Simulation summary

At the transition-state theory on r2SCAN+rVV10 (no better than guessing on published processes) level, the initial uptake of MoCl5 after the inhibitor iodoethane (100 Pa; a layer with a one-molecule gap in each cell wherever it stays) on pristine W(110) compared with an amorphous Si3N4 surface carrying 4.3 NH2 and 4.3 NH groups per nm² (precursor gas at 10 Pa) (remark: this method missed its lab check on sticking probabilities; first steps on ideal surfaces, not a film's selectivity; one patch of a glass that a learned potential made; the slab has a lower form; this approach missed its lab check on selectivity; uptake on Si3N4 may be too high; uptake on W(110) may be too high) shows a log10 of the uptake rate on W(110) over that on Si3N4 (250 °C) of 0.0, a log10 of the uptake rate on W(110) over that on Si3N4 (400 °C) of 0.1 and a log10 of the uptake rate on W(110) over that on Si3N4 (550 °C) of 0.5.